DFT results

According to DFT (r2SCAN), ZnBe₂N₂ (I4/mmm, No. 139) has a mass per unit volume of 3.68 g/cm³, an energy relative to competing phases of 26 meV per atom and a cohesive energy per atom of 4.53 eV atom⁻¹.
According to DFT (r2SCAN), MgGa₂GeN₄ (I4̄2m, No. 121) has a me* of 0.22 m_0.
At the r2SCAN+rVV10 level, RbTl₄Br₅ (P4/mmm, No. 123) shows a formation enthalpy of -1.16 eV atom⁻¹.
At the r2SCAN+rVV10 level, KAuTe (P63/mmc) shows a mass per unit volume of 6.64 g/cm³, an energy relative to competing phases of -46 meV per atom, a cohesive energy per atom of 3.14 eV atom⁻¹ and a D(EF) of 0.02 per eV per atom.